Calculated properties

Crystal  Space group  Case  Method  Result
orthorhombic SnTi<sub>3</sub>  -  under biaxial strain of -3% in the (001) plane  r²SCAN  V/N 17.1 Å^3/atom
orthorhombic Cu<sub>2</sub>S<sub>3</sub>SiTeZn  Amm2  Cm ordered phase, 42% dissimilar pairs  PET-OMat-S (machine-learned potential)  transverse sound velocity v<sub>t</sub> of the polycrystalline aggregate 2.575 km s⁻¹; Debye temperature derived from elastic moduli 314.3 K